Calculated properties

| Crystal | Theory | Work of separation [J m-2] | Minimum interfacial distance [Å] | Dipole potential step across the interface [eV] |
|---|---|---|---|---|
| cubic PbF2(111) deposited on PuBr3-type DyCl3(010) | r2SCAN+rVV10 | 0.56 | 2.11 | -0.75 |
| orthorhombic SrCaSi(100) deposited on cubic InAs(110) | r2SCAN+rVV10 | 1.25 | 2.39 | -2.54 |